Simulation summary

Crystal  Symmetry  System  Functional  Remark  Result
cyclo[C(CH₂CH₃)(SiI)CHCHCHCH](ad) → C2H5C5H4(ad) + SiI(ad) on NiSi₂(111) (Si-terminated)  -  -  RPBE//rev-vdW-DF2  not checked against measurements  reaction energy (each species adsorbed separately) -0.16 eV
bare W(110) slab  -  reaction HfCl4 → HfCl3* + Cl* at a full inhibitor layer of acetylacetone (enol) (bound by Hacac → C5H7O2* + ½ H2; 2.7 per nm²), less one molecule per cell,, 1.48 nm² cell, gas at 10 Pa  transition-state theory on rev-vdW-DF2//r²SCAN+rVV10  not checked against measurements; with estimated vibrations  Arrhenius activation energy of the reaction from the adsorbed state (250 °C) 0.15 eV; log10 of the rate constant of the reaction from the adsorbed state in s⁻¹ (250 °C) 11.7; log10 of the reverse rate constant in s⁻¹ (250 °C) 12.0; log10 of the forward rate per site in s⁻¹, ignoring the reverse reaction (250 °C) 4.1
SiO2 on the polar faces of 4H-SiC (model 3)  -  O atom (bonded to 2 Si at 1.60 to 1.67 Å with an angle of 148°; 3.4 Å from the defect's centre; 1.6 Å into the amorphous SiO2 from the interface at the C face (000-1) of 4H-SiC) at interstitial C (charge -1; spin moment 1 μB; 0.4 Å into the amorphous SiO2 from the interface at the C face (000-1) of 4H-SiC) in a stack  hybrid DFT (HSE06)  one small model of the interface; a lower structure may be missing  intrinsic-atomic-orbital (IAO) charge of O (ground state) -0.90 e
Cu(111) (clean surface)  -  C atom (bonded to 2 O and C) of intact adsorbed tBuCOOH, coverage 1.14 per nm²  RPBE ΔSCF on r²SCAN+rVV10 geometries  its lab check passed, but had no case like this  core-level C 1s binding energy (from the Fermi level, calibrated to one measured line) 287.35 eV
a-In–Ga–Zn–O with cation ratio In:Ga:Zn = 2:1:3  -  In atom (bonded to 5 O; to 6 O without the defect; 2.59 Å from the defect) at an O vacancy holding one H (charge -1; as H on metal; the missing O was bonded to 2 In and 2 Zn; nearest metals Zn at 1.9 Å, In at 1.9 Å, Zn at 2.3 Å, In at 2.6 Å and Zn at 3.7 Å)  DFT (r2SCAN)  not checked against measurements; a learned potential made the glass; it may ionize in a larger cell; metals trap two of the electrons, and in HSE06 such forms are almost never as stable as charge +1; without the cell's charged background, about 0.2 eV higher per unit of positive charge; with the core hole its sign may differ  initial-state In 1s binding-energy shift (relative to its element's mean in the defect-free film) -0.26 eV; initial-state In 1s binding-energy shift (relative to the same atom without the defect) -0.33 eV
native oxide of tungsten, modeled as amorphous WO₃ with 4.1 OH per nm²  -  inhibitor layer of aniline (bound by aniline + OH* → C6H6N* + H2O), 1.46 nm² cell  HSE06-D3(BJ)//r²SCAN+rVV10  r2SCAN+rVV10 missed its lab check on layers' densities and losses; one patch of a glass that a learned potential made; this layer may not form  saturation coverage (until sites run out or further molecules gain over 0.5 eV less than the first) 2.7 molecules per nm²
bond-breaking step IrF₆* → IrF₅* + fluorine adatom on iridium (111) with a preadsorbed NH density of 5.8 nm⁻²  -  1.03 nm² cell  harmonic transition-state theory on RPBE//rev-vdW-DF2  the layer rearranges into a higher form than its reference, and a lower one may exist; may be too fast, as any rise to the separated fragments isn't counted  log10 of the forward rate constant in s⁻¹ (200 °C) 4.3; log10 of the forward rate constant in s⁻¹ (300 °C) 5.7; log10 of the forward rate constant in s⁻¹ (400 °C) 6.7; log10 of the reaction probability per collision from the gas (300 °C, if the layer doesn't block it) 0.0
HI* + * → H* + I* on Si-terminated NbSi₂(10-12), with * a surface site  -  -  harmonic transition-state theory on optB88-vdW//rev-vdW-DF2  the same calculation in rev-vdW-DF2 missed its lab check on barriers; the surface itself rearranges  log10 of the forward rate constant in s⁻¹ (200 °C) 12.1; log10 of the forward rate constant in s⁻¹ (300 °C) 12.2; log10 of the forward rate constant in s⁻¹ (400 °C) 12.3; log10 of the backward rate constant in s⁻¹ (300 °C, per site at unit coverages) -2.2; log10 of the reaction probability per collision from the gas (300 °C) -0.2
Si(100)-(2×1)-H phase with all dimers doubly occupied as H–Si–Si–H  -  band of the rock of CH3 bonded to N (the 2nd highest in wavenumber of 3 such; 2 modes per cell) at the reacting site after the step Si-H* + HfCp(NMe2)3 → Si-Hf(C5H5)(NMe2)2* + HNMe2, 1.2 nm² cell  DFT (PBEsol)  the product may have lower forms  harmonic wavenumber (intensity-weighted mean) 1094 cm-1
p-OSG (SiCOH) with 2 CH3 per 3 Si (cell composition Si₂₇C₁₈O₄₅H₅₄)  -  one H2 molecule, at one cell's lowest site, centred 3.03 Å from the nearest atom of the undisturbed glass, closest contact H to O 2.82 Å, at rest  r²SCAN+rVV10  the glass is a bond-switching model  harmonic wavenumber of the guest with the glass held still (highest mode) 4380 cm-1; harmonic wavenumber of the guest with the glass held still (2nd highest mode) 230 cm-1; harmonic wavenumber of the guest with the glass held still (3rd highest mode) 190 cm-1; harmonic wavenumber of the guest with the glass held still (4th highest mode) 150 cm-1; harmonic wavenumber of the guest with the glass held still (5th highest mode) 130 cm-1
fcc Ir(111) / 1 atomic plane of bcc W(110) / fcc Ir(111) junction  -  listed from the bottom up, matched at 15:14:15 surface cells, strained by up to 1.8%, each crystal's close-packed rows turned from the last one's by 11° then 11°, the two leads twinned  DFT (PBEsol)  the same calculation in r2SCAN missed its lab check; an idealized interface; a layer is distorted or partly rebuilt  work of adhesion (between the W and the upper Ir) 7.05 J/m²
180° wall between polar domains on the (21-30) plane of wurtzite Al₀.₆₆₇Y₀.₃₃₃N  -  an IDB* with a kink every 2½ cells, whose step moves those kinks, one random arrangement of 216 sites  r²SCAN on r²SCAN+rVV10 geometries  not checked against measurements  wall energy 213 mJ/m²
bare Ru(0001) slab  -  HfCl4 adsorbed on a full inhibitor layer of pyridine (bound by pyridine → pyridine*; 2.5 per nm²), 1.57 nm² cell  transition-state theory on r²SCAN+rVV10  not checked against measurements; the inhibitors move aside, over an unknown barrier; with estimated vibrations  Arrhenius activation energy of molecular desorption (250 °C) 1.40 eV; log10 of the prefactor of molecular desorption in s⁻¹ (250 °C) 17.6; log10 of the rate constant of molecular desorption in s⁻¹ (150 °C) 0.9; log10 of the rate constant of molecular desorption in s⁻¹ (250 °C) 4.1; log10 of the rate constant of molecular desorption in s⁻¹ (350 °C) 6.3
cluster of 3 Mg atoms on a WSe₂ monolayer  -  unreacted with the surface  rev-vdW-DF2  the same calculation in r2SCAN+rVV10 missed its lab check; the program warned about an electronic state; the heaped form may be barely stable, or a saddle  energy of the heaped or upright form less the flat-lying form 0.85 eV
reaction (Cp)* → cyclo[CCHCHCHCH]* + H* on Ni/Si-terminated NiSi(010) (axes b < a < c)  -  -  rev-vdW-DF2  this method missed its lab check; a much lower path may exist  activation barrier from the adsorbed reactant 1.56 eV
4H-silicon carbide  P6₃mc  vacant Si lattice site, 4H polytype, quasi-cubic (k) Si site, charge +2, no free-carrier scattering, 1e20 defects/cm³, averaged over directions  PBEsol (partly with r²SCAN force constants) + T-matrix and Boltzmann transport  the same calculation in r2SCAN missed its lab check on dopants that give free carriers; the defect's scattering is probably a little low; the change in the bonds probably reaches beyond the atoms calculated; rough, as its electronic state depends on the k-points; a lower structure may have been missed; this charge state may not be the stable one; sensitive to a small gap between the defect's levels  reduction of the lattice thermal conductivity at 300 K 69 %; added thermal resistivity at 300 K 5.3 m K/kW